Y2Mn3P4 in P-3m1 | r2SCAN+rVV10 | volume: 20 Å³ per atom
K$_2$Co$_2$Si$_2$O$_7$(O$_2$) in P$\bar{1}$, no. 2 | r2SCAN | volume: 15 Å³ per atom
KAu$_3$GeS$_4$ in C2/c, no. 15 | r2SCAN | volume: 27 Å³ per atom
Ca$_5$GeP$_2$ in Pbcm, no. 57 | r2SCAN | volume: 28 Å³ per atom
Ni3SiO5 in R-3 | r2SCAN+U | volume: 12 Å³ per atom
Pt$_3$Zn$_5$Sn$_2$ in P4/mmm, no. 123 | r2SCAN | volume: 17 Å³ per atom
Ni$_3$CrTh$_8$Si$_2$O$_{14}$ in Amm2, no. 38 | r2SCAN | volume: 15 Å³ per atom
Sb3S4 in Pnma | r2SCAN+rVV10 | volume: 26 Å³ per atom
BaCu$_3$SbO$_5$ in C2/c, no. 15 | r2SCAN | volume: 16 Å³ per atom
NaGaCr$_2$O$_4$ in P2$_1$/m, no. 11 | r2SCAN+U | volume: 12 Å³ per atom
Zn2InCrS5 in P3m1 | r2SCAN+rVV10 | volume: 20 Å³ per atom
Ta$_4$Si in C2/m, no. 12 | r2SCAN | volume: 17 Å³ per atom
Ba3SeO6 in R-3 | r2SCAN | volume: 16 Å³ per atom
Sc$_{29}$Ta$_8$Ag$_{38}$Al$_5$ in I$\bar{4}$2m, no. 121 | r2SCAN | volume: 19 Å³ per atom
Gd$_3$Ni$_2$Pb in Pnma, no. 62 | r2SCAN | volume: 25 Å³ per atom
rock-salt MgSe | r2SCAN+rVV10 | volume: 20 Å³ per atom
Re$_5$Os$_4$B in P$\bar{6}$m2, no. 187, spin polarization neglected | r2SCAN | volume: 14 Å³ per atom
BaSr3Pt5 in P-62m | r2SCAN | volume: 25 Å³ per atom
CaAs2P in P-1 | r2SCAN | volume: 22 Å³ per atom
Mn$_2$V$_3$O$_8$ in P6$_3$, no. 173 | r2SCAN+U | volume: 11 Å³ per atom
Fe$_4$S$_3$ in Pna2$_1$, no. 33 | r2SCAN+rVV10 | volume: 17 Å³ per atom
Ba3ZrO5 in C2/c | r2SCAN | volume: 18 Å³ per atom
MgNi$_2$Pd$_9$Te$_2$ in Pm, no. 6 | r2SCAN | volume: 16 Å³ per atom
SrCoMnN$_2$ in Cmcm, no. 63 | r2SCAN | volume: 13 Å³ per atom
CaFe4N4 in I4/m | r2SCAN | volume: 11 Å³ per atom
ScNi$_3$ in Pm$\bar{3}$m, no. 221 | r2SCAN+rVV10 | volume: 12 Å³ per atom
Mn$_2$TaMoO$_6$ in R3, no. 146 | r2SCAN+U | volume: 12 Å³ per atom
GaTiN in P4/mmm, no. 123, spin polarization neglected | r2SCAN | volume: 13 Å³ per atom
KLaTc$_2$O$_6$ in Pmn2$_1$, no. 31 | HSE06 | volume: 12 Å³ per atom
NdMo$_2$O$_7$ in Cmcm, no. 63 | r2SCAN | volume: 13 Å³ per atom
PtWSe$_3$ in P312, no. 149 | r2SCAN+rVV10 | volume: 21 Å³ per atom
Sc$_3$NbN$_4$ in P$\bar{3}$m1, no. 164 | r2SCAN | volume: 11 Å³ per atom